Mo(110) surface with a 1/2 ML (2×1) oxygen overlayer in threefold sites, surface Mo atom (bonded to 2 O and 10 Mo, and to O of the adsorbate; 1.1 Å below the adsorbate-free surface's top heavy atom) beside intact adsorbed EtCOOH, coverage 0.89 per nm² by PBEsol ΔSCF on r2SCAN+rVV10 geometries (remark: its lab check passed, but had no case like this) -> core-level Mo 3d5/2 binding energy (from the Fermi level, calibrated to one measured line) 228.36 eV, core-level Mo 3d5/2 binding-energy shift (relative to the substrate's own line) 0.46 eV